{"formula": "interstitial B at the Σ5 (210)[001] symmetric tilt grain boundary in fcc Cu", "case": "one B atom per 0.14 nm² of boundary, pulled along its normal at 0 K with the lateral lattice held, 30-site bicrystal 3.6 Å across at its narrowest with boundaries 12 Å apart", "xc": "RPBE", "remark": "not checked against measurements", "ideal tensile strength change vs. pristine GB [%]": 10.8}